The reaction O-H* + LaCp3 → O-La(C5H5)2* + CpH (LaCp3 = tris(cyclopentadienyl)lanthanum) at a full inhibitor layer of (dimethylamino)trimethylsilane (bound by SiMe3(NMe2) + H* → SiC3H9* + C2H7N; 2.5 per nm²), less one molecule per cell, on amorphous HfO$_{2}$ with 6.7 OH per 100 Å² of surface (1.19 nm² cell) was studied in optB88-vdW//r²SCAN+rVV10 (remark: not checked against measurements; one patch of a glass that a learned potential made), where its transition-state energy relative to the separated reactants equals -0.48 eV, its activation barrier relative to the adsorbed state equals 1.04 eV, its ΔE$_{TS}$, inhibited minus uninhibited surface, each at its best site equals 0.83 eV, its energy of the adsorbed products relative to the separated reactants equals -0.96 eV and its ΔE, separated reactants → separated products equals -1.55 eV.